{"compound": "low-density a-InGaZnO4 model with ρ = 4.75 g·cm⁻³", "system": "O atom (bonded to 2 In and 1 Zn; 3.91 Å from the defect) at an O vacancy (charge +2; the missing O was bonded to 2 In and 1 Ga; nearest metals In at 2.1 Å, In at 2.3 Å, Ga at 2.7 Å, Ga at 3.3 Å and Ga at 3.9 Å)", "method": "r2SCAN", "remark": "such values missed their lab check; a learned potential made the glass", "¹⁷O quadrupole coupling C_Q (eQV_zz/h) [MHz]": 4.01, "EFG tensor asymmetry": 0.62}
{"compound": "amorphous-phase Ga2O3", "system": "O atom (bonded to 3 Ga; 2.99 Å from the defect) at an O vacancy holding one H (charge +1; as H on metal; the missing O was bonded to 3 Ga; nearest metals Ga at 1.8 Å, Ga at 1.8 Å, Ga at 2.6 Å, Ga at 3.1 Å and Ga at 3.4 Å)", "method": "HSE06 on r2SCAN geometries", "remark": "such values missed their lab check; a learned potential made the glass", "¹⁷O quadrupole coupling C_Q (eQV_zz/h) [MHz]": 5.82}